DFT results

Task: estimate the r²SCAN result for a (101) slab of intermetallic NiAu₄Cu₅ (P4/mmm) (thickness t = 11.0 Å).
Answer: mean distance to the nearest neighbour 2.544 Å, distance between the film's outermost nuclei 10.72 Å and shortest distance between two atoms 2.406 Å

Q: What does SevenNet-0 (machine-learned potential) give for a (100) slab of silver zinc gallium oxide AgZn₂GaO₄ (I4̄2m) (thickness t = 7.2 Å)?
A: The surface energy is 1.03 J/m².

Q: What does GGA-PBEsol give for PtSe (P63/mmc)?
A: The volume is 18.3 Å³ per atom.

Q: What does GGA-PBEsol give for La2Rh2In3 (C2/m)?
A: The volume is 22.6 Å³ per atom.

Task: estimate the HSE12+SOC result for a (001) slab of calcium silver nitride Ca₂AgN (Cmcm) (thickness t = 4.9 Å).
Answer: theoretical band gap 0.00 eV

Q: What does PET-OMat-S+D3(BJ) (machine-learned potential) give for BaBrPSr (R3m)?
A: The elastic constant C44 is 18.74 GPa, the Poisson's ratio (Hill average) is 0.257, the longitudinal speed of sound in a polycrystal is 3.582 km/s, the transverse speed of sound in a polycrystal is 2.049 km/s and the elastic Debye temperature is 209.7 K.

Task: estimate the SOGGA result for a (100) slab of intermetallic Sr₂Pt₂Al₃ (C2/m) (thickness t = 14.6 Å).
Answer: density of states within about 0.2 eV of the Fermi level 0.515 states/eV per atom

Task: estimate the MACE-MPA-0 (machine-learned potential) result for Cu₂GeHgS₃Se (Cm) (remark: without LO-TO splitting).
Answer: top optical phonon 314 cm⁻¹

Q: What does r²SCAN give for intermetallic Pt₄CoCuAl₆ (I4/mmm)?
A: The reflectance at 589 nm is 49.83 %, the refractive index at 589 nm is 2.622, the extinction coefficient at 589 nm is 2.791, the refractive index at 193 nm is 2.012 and the extinction coefficient at 193 nm is 1.738.

Q: What does PBEsol+D3(BJ) give for the tin germanide SnGe₃ (Cmcm) (remark: doubtful: it includes the strain energy of another functional's geometry)?
A: The energy of formation is 0.03 eV per atom.

Task: estimate the r²SCAN result for a (112̄0) slab of Ge₅S₂Se₂Te (R3m) (thickness t = 7.8 Å).
Answer: ionization potential 5.10 eV

Task: estimate the r²SCAN result for In₂Lu₆OS₁₁ (P1).
Answer: mean distance from S to its 4 nearest neighbours 2.675 Å

Q: What does GGA-PBEsol give for Cu₄FeS₂Se₂ (Fmm2)?
A: The energy of formation is -0.23 eV per atom.

Task: estimate the r²SCAN result for a (010) slab of CsSSe₂V (P1̄) (thickness t = 13.1 Å).
Answer: net moment 0.30 μB per atom

Q: What does r²SCAN give for palladium at the platinum position (PdPt) in intermetallic PtAg₃ (P6̄m2) (substitution level 1/9)?
A: The lattice constant a is 2.832 Å, the lattice constant c is 9.537 Å, the mean distance from the doped site to its 12 nearest neighbours is 2.856 Å and the change in volume per atom is 0.054 %.

Q: What does GGA-PBEsol give for sulfur at the selenium position (SSe) (6-fold site) in barium manganese zinc selenide BaMnZnSe₃ (Cmcm) (substitution level 1/18) (remark: not the ground state)?
A: The net spin moment of the cell is 30 μB and the largest spin moment on one atom is 4.425 μB.

Q: What does rev-vdW-DF2 give for a neutral interstitial helium atom (Heᵢ) in chromium nitride Cr₃N (P312) (24-atom supercell, N-rich conditions) (remark: doubtful: it includes the strain energy of another functional's geometry)?
A: The defect formation energy is 3.24 eV.

Q: What does r²SCAN give for the zirconium titanium cobalt silicide ZrTi₂Co₂Si₃ (Cmcm)?
A: The density of states within about 0.4 eV of the Fermi level is 0.727 states/eV per atom and the energy of mixing from Zr3Co2Si3 and Ti3Co2Si3 in the Cmcm structure is 11.48 meV/atom.

Q: What does r2SCAN+SOC give for the tantalum vanadium germanide Ta₄VGe₃ (I4/mcm)?
A: The density of states within about 0.4 eV of the Fermi level is 0.477 states/eV per atom.

Task: estimate the r²SCAN result for a (100) slab of intermetallic Sc₅Fe (C2/m) (thickness t = 5.1 Å).
Answer: work function 3.35 eV

Task: estimate the r²SCAN result for a (100) slab of B₂Ca₂O₇Si (P4̄2₁m) (thickness t = 7.1 Å).
Answer: theoretical smallest direct gap 5.259 eV

Task: estimate the HSEsol result for a neutral missing gold atom (VAu) (site 1 of 4) in intermetallic Pt₂PdAu₉ (P4/mmm) (simulation box of 24 atoms).
Answer: density of states within about 0.4 eV of the Fermi level 0.296 states/eV per atom

Task: estimate the rSCAN result for a (001) slab of intermetallic RuAl₂ (Fddd) (thickness t = 6.6 Å) (remark: doubtful: it includes the strain energy of another functional's geometry).
Answer: surface energy 2.02 J/m²

Q: What does B3LYP give for arsenic at the oxygen position (AsO) in AcHO (F4̄3m) (substitution level 1/8)?
A: The theoretical widest gap near the Fermi level is 2.654 eV, the theoretical gap between filled and empty levels is 0.768 eV, the net spin moment of the cell is 1 μB and the largest spin moment on one atom is 0.348 μB.

Q: What does GGA-PBEsol give for C₂Li₃NaO₆ (P3̄m1)?
A: The mean electron mass is 0.82 electron masses.

Task: estimate the GGA-PBEsol result for a (110) slab of C₃O₂Ti₆ (C2/m) (thickness t = 13.0 Å).
Answer: surface energy 2.92 J/m²

Q: What does rev-vdW-DF2 give for a neutral N vacancy (site 3 of 4) in Ga3AlN2P2 (P1) (32-atom cell, from the pure elements) (remark: doubtful: it includes the strain energy of another functional's geometry)?
A: The defect formation energy is 2.06 eV.

Q: What does HSE give for a neutral missing magnesium atom (VMg) (next to 2 In and 10 Mg) in intermetallic Mg₇In (C2/m) (simulation box of 32 atoms)?
A: The density of states within about 0.4 eV of the Fermi level is 0.366 states/eV per atom.

Q: What does MACE-MPA-0+D3(BJ) (machine-learned potential) give for As₂BIn₃Sb₂ (Cm)?
A: The volume is 27.1 Å³ per atom.

Q: What does MACE-MPA-0+D3(BJ) (machine-learned potential) give for the (11-20) surface of Ba2AuN (R-3m) (6.0 Å film)?
A: The surface energy is 0.62 J/m².

Q: What does HSE12s give for a (100) slab of barium gallium germanide BaGa₂Ge₂ (I4/mmm) (thickness t = 4.5 Å)?
A: The theoretical band gap is 0.00 eV.

Q: What does r2SCAN+rVV10 give for a neutral Ca vacancy in CaFeOSe (Pnma) (32-atom cell, from the pure elements) (remark: doubtful: it includes the strain energy of another functional's geometry)?
A: The defect formation energy is 4.60 eV.